Simulation summary

PBEsol predicts that As₄CaCo₄Sr in I422, #97 has a formation energy of -0.38 eV/atom.

PET-OMat-S (machine-learned potential) gives HfSi₄Ta₅ in P4/m, #83 a formation energy of -0.61 eV/atom.

SevenNet-0+D3(BJ) (machine-learned potential) predicts that Al₃As₇Ga₄ in C2, #5 (C2 atomic arrangement with 48% mixed pairs) has a formation energy of -0.37 eV/atom.

r²SCAN gives MgSSe₂Zn₂ in Imm2, #44 a formation energy of -1.10 eV/atom.

LDA gives YTaBi2O8 in Immm (remark: doubtful: it includes the strain energy of another functional's geometry) a formation energy of -2.37 eV/atom.

MACE-MPA-0 (machine-learned potential) gives CoIr₂Mo in Cmcm, #63 a formation energy of -0.24 eV/atom.

MACE-MPA-0 (machine-learned potential) predicts that BeHgZn2Te2Se2 in P1 has a formation energy of -0.46 eV/atom.

HSE06 predicts that NbNi₃Si₂ in C2/m, #12 has a formation energy of -0.58 eV/atom.